stepped Si(001)-(2×1) with rebonded SB steps, H-terminated except at the reaction site, reaction Si2H6(g) → SiH3* + SiH3* (dissociative adsorption) at the two atoms of the upper terrace's last dimer (bare Si and bare Si), 4.73 nm² supercell by transition-state theory on r2SCAN+rVV10 (remark: this method missed its lab check on barriers) => base-10 logarithm of the per-site rate (s⁻¹, per free site) of barrier crossing from the gas at 1 Torr and 400 °C 0.2, base-10 logarithm of the per-site rate (s⁻¹, per free site) of barrier crossing from the gas at 1 Torr and 600 °C 0.6, base-10 logarithm of the per-site rate (s⁻¹, per free site) of barrier crossing from the gas at 1 Torr and 800 °C 0.9, base-10 logarithm of the per-site rate (s⁻¹, per free site) of barrier crossing from the gas at 1 Torr and 1000 °C 1.1, log10 of the rate coefficient in s⁻¹ for crossing the barrier out of the adsorbed state at 400 °C 9.0, log10 of the rate coefficient in s⁻¹ for crossing the barrier out of the adsorbed state at 600 °C 9.8
OH-terminated α-cristobalite SiO2(101), 4.9 single SiOH/nm², reaction OH* + EtSH → SEt* + H2O (surface group's replacement), 1.63 nm² supercell by transition-state theory on ωB97M-V//r2SCAN+rVV10 with a CCSD(T) cluster correction (remark: not checked against measurements) => base-10 logarithm of the per-site rate (s⁻¹, per free site) of barrier crossing from the gas at 1 Torr and 100 °C -16.6, base-10 logarithm of the per-site rate (s⁻¹, per free site) of barrier crossing from the gas at 1 Torr and 200 °C -13.0, base-10 logarithm of the per-site rate (s⁻¹, per free site) of barrier crossing from the gas at 1 Torr and 300 °C -10.6, base-10 logarithm of the per-site rate (s⁻¹, per free site) of barrier crossing from the gas at 1 Torr and 400 °C -8.9, log10 of the rate coefficient in s⁻¹ for crossing the barrier out of the adsorbed state at 100 °C -11.9, log10 of the rate coefficient in s⁻¹ for crossing the barrier out of the adsorbed state at 200 °C -6.8
stepped Si(001)-(2×1) with rebonded SB steps, H-terminated except at the reaction site, reaction Si2H6(g) → Si2H5* + H* (dissociative adsorption; Si2H5 goes to the Ge atom and H to the Si atom) at two neighbouring rebonded atoms at a step's foot (bare Si and bare Ge), 4.73 nm² supercell by transition-state theory on r2SCAN+rVV10 (remark: this method missed its lab check on barriers) => base-10 logarithm of the per-site rate (s⁻¹, per free site) of barrier crossing from the gas at 1 Torr and 400 °C 4.7, base-10 logarithm of the per-site rate (s⁻¹, per free site) of barrier crossing from the gas at 1 Torr and 600 °C 4.1, base-10 logarithm of the per-site rate (s⁻¹, per free site) of barrier crossing from the gas at 1 Torr and 800 °C 3.8, base-10 logarithm of the per-site rate (s⁻¹, per free site) of barrier crossing from the gas at 1 Torr and 1000 °C 3.6, log10 of the rate coefficient in s⁻¹ for crossing the barrier out of the adsorbed state at 400 °C 11.8, log10 of the rate coefficient in s⁻¹ for crossing the barrier out of the adsorbed state at 600 °C 11.9
β-Si3N4(0001) substrate with reactive-site densities of 6.0 NH2/nm² and 6.0 NH/nm², reaction N-HfCl(NH2)2* + NH3 → N-Hf(NH2)3* + HCl (co-reactant's ligand exchange; following N-H* + HfCl4 → N-HfCl3* + HCl and then N-HfCl3* + NH3 → N-HfCl2(NH2)* + HCl and then N-HfCl2(NH2)* + NH3 → N-HfCl(NH2)2* + HCl; the grafted Hf is bonded to one N and three NH2 of the surface), 1.50 nm² supercell by transition-state theory on rev-vdW-DF2//r2SCAN+rVV10 (remark: r2SCAN+rVV10 missed its lab check on barriers; the products lie above the transition state) => base-10 logarithm of the per-site rate (s⁻¹, per free site) of barrier crossing from the gas at 1 Torr and 100 °C -4.3, base-10 logarithm of the per-site rate (s⁻¹, per free site) of barrier crossing from the gas at 1 Torr and 200 °C -2.9, base-10 logarithm of the per-site rate (s⁻¹, per free site) of barrier crossing from the gas at 1 Torr and 300 °C -2.0, base-10 logarithm of the per-site rate (s⁻¹, per free site) of barrier crossing from the gas at 1 Torr and 400 °C -1.4, log10 of the rate coefficient in s⁻¹ for crossing the barrier out of the adsorbed state at 100 °C 0.1, log10 of the rate coefficient in s⁻¹ for crossing the barrier out of the adsorbed state at 200 °C 2.6
H-covered Ge(001)-2×1, reaction GaCl3(g) + H* → GaCl2* + HCl(g) (exchange with a surface group; the two bonds swap partners) at a surface Ge atom, 2.56 nm² cell by transition-state theory on RPBE//r2SCAN+rVV10 (remark: not checked against measurements; a lower path may exist) => base-10 logarithm of the per-site rate (s⁻¹, per free site) of barrier crossing from the gas at 1 Torr and 300 °C -7.9, base-10 logarithm of the per-site rate (s⁻¹, per free site) of barrier crossing from the gas at 1 Torr and 400 °C -6.4, base-10 logarithm of the per-site rate (s⁻¹, per free site) of barrier crossing from the gas at 1 Torr and 500 °C -5.2